Simulation summary

Ge₃Mg₂O₈ (C2/m, no. 12) / HSE06 / calculated smallest direct band-gap energy Eg,dir: 5.66 eV / calculated Eg (with SOC): 5.37 eV / theoretical density: 4.88 g/cm^3 / formation energy ΔEcp relative to the most competing phases: 31 meV atom⁻¹
GaHf₂Si (Amm2, no. 38) / r²SCAN / G: 89 GPa / Young's modulus: 223 GPa
BeCu₂GeTe₄ (I4̄2m, no. 121), temperature: 300 / HSE06 (remark: k-mesh untested) / lattice thermal conductivity along the most conductive direction at 300 K from the Boltzmann transport equation with HSE06: 12.74 W m-1 K-1 / κL,avg (300 K, isotopically pure, BTE, HSE06): 11.86 W m-1 K-1 / κL along a at 300 K (HSE06, BTE): 12.74 W m-1 K-1 / lattice thermal conductivity along the b axis at 300 K from the Boltzmann transport equation with HSE06: 12.74 W m-1 K-1 / phonon thermal conductivity along c at 300 K from Boltzmann transport calculations with the HSE06 hybrid functional: 9.11 W m-1 K-1
F₆LiNiTl (P4₂nm, no. 102) / r2SCAN+U / mean atomic volume: 12.3 Å³/atom
Hf5C4N (Immm), gap: HSE06 / Meep, on r2SCAN / mask-induced best-focus difference between two pitches: 5.4 nm / dense-line contrast of the mask: 98.0 %
Ga₃PtSc₄ (I4/mmm, no. 139) / r²SCAN / magnetic moment: 0.00 Bohr magnetons per atom
Cl₃RhTe₆ (R3̄c, no. 167) / AMSET without the carriers' screening of phonons (r2SCAN's bands fitted to HSE06's, with spin-orbit coupling) / relative contribution of polar optical phonons to hole scattering in the pure crystal at 600 K: 93 % / AMSET peak σS² along the most favorable axis divided by σS² along the least favorable axis at equal p-type doping and 600 K: 1.3 / AMSET best-axis power factor S²σ at optimal hole doping at 600 K: 6.8 μW/(cm K²) / electrical conductivity σ computed with AMSET for 10¹⁹ cm⁻³ hole doping at 600 K: 21 S/cm / AMSET carrier mobility at a p-type doping level of 10¹⁹ cm⁻³ and T = 600 K: 13 cm²/Vs
defect chalcopyrite CdGa₂Se₄ / PBEsol, with the gap widened to HSE06's / ε∞ (scissor-corrected to the HSE06 gap): 6.4 / static relative permittivity εr with the bandgap opened to match HSE06: 9.7
BeCaP (P6₃/mmc, no. 194) / r²SCAN / theoretical density: 2.61 g/cm^3 / formation energy ΔEcp relative to the most competing phases: 95 meV atom⁻¹ / cohesive energy per atom: 3.96 eV atom⁻¹ / DOS(EF): 0.38 per eV per atom
Ru5CuAl6 (P-3m1) / r²SCAN / theoretical density: 7.68 g/cm^3 / formation energy ΔEcp relative to the most competing phases: 13 meV atom⁻¹ / cohesive energy per atom: 5.44 eV atom⁻¹ / DOS(EF): 0.39 per eV per atom
Ge₂Mn₁₃ (P1̄, no. 2) / r²SCAN / max. atomic moment: 3.78 μB / magnetic polarization J: 0.00 T / absolute DOS spin polarization at EF: 0.00 % / energy of the lowest non-ferromagnetic order relative to the ferromagnetic state: -148 meV per magnetic atom
Cd₂Se₄Sn (I4̄, no. 82) / r2SCAN+rVV10 / lattice thermal conductivity along the most conductive direction at 300 K (BTE, r2SCAN): 3.69 W m-1 K-1
CaGe₂Zn₂ (I4/mmm, no. 139), (112) surface / r²SCAN / surface energy: 0.64 J/m²
SbSn₄Te₃ (R3̄m, no. 166) / r²SCAN / plasma frequency anisotropy ωp,mid/ωp,max along the principal axes: 0.98 / flat-surface solar absorptance: 30 % / visible light transmittance of a film 10 nm thick: 11 % / localized surface plasmon resonance quality factor −ε1/ε2 at 633 nm: 0.77 / optical reflectance for 633 nm light: 77 % / reflectance difference between polarizations at 633 nm: 0 points
monoclinic AlNbO₄, (401̄) surface / r²SCAN / surface energy: 0.90 J/m²
BeK₄P₂ (R3̄m, no. 166) / HSE06+D3 / enthalpy of formation: -0.46 eV atom⁻¹